Simulation summary

HSE gives α-SrSiO3 (C2/c) a formation energy of -3.1 eV/atom. Measurements on it find a formation enthalpy of -1633.9 kJ/mol, or -3.3868 eV/atom (298 K).